Computed values

According to transition-state theory on ωB97M-V//r2SCAN+rVV10, the reaction O-SiMe3* + MoO2Cl2 → O-MoO2Cl* + SiMe3Cl (inhibitor's displacement; following O-H* + SiMe3(NMe2) → O-SiMe3* + HNMe2; the grafted Si is bonded to one O of the surface) on α-cristobalite SiO2(101) with 4.9 single Si-OH groups per nm² (1.63 nm² surface cell) (remark: not checked against measurements) has a log10 of the rate of crossing the barrier in s⁻¹ (from the gas at 1 Torr, per free site, 100 °C) of -19.2, a log10 of the rate of crossing the barrier in s⁻¹ (from the gas at 1 Torr, per free site, 200 °C) of -15.4, a log10 of the rate of crossing the barrier in s⁻¹ (from the gas at 1 Torr, per free site, 300 °C) of -12.9, a log10 of the rate of crossing the barrier in s⁻¹ (from the gas at 1 Torr, per free site, 400 °C) of -11.2, a log10 of the rate constant of crossing the barrier in s⁻¹ (from the adsorbed state, 100 °C) of -15.3 and a log10 of the rate constant of crossing the barrier in s⁻¹ (from the adsorbed state, 200 °C) of -9.7.
According to transition-state theory on RPBE//r2SCAN+rVV10, the etch step (*Si)2(*SiF)SiF + MeOH(g) → (*Si)2(*SiF)Si(OCH3) + HF(g) (MeOH replacing F) on F/Si(100)-(2×1) with F-Si-Si-F dimers (1.18 nm² surface cell) (remark: r2SCAN+rVV10 missed its lab check on barriers) has a log10 of the rate of crossing the barrier in s⁻¹ (from the gas at 1 Torr, per free site, 25 °C) of -15.4, a log10 of the rate of crossing the barrier in s⁻¹ (from the gas at 1 Torr, per free site, 250 °C) of -8.2 and a log10 of the rate of crossing the barrier in s⁻¹ (from the gas at 1 Torr, per free site, 600 °C) of -4.1.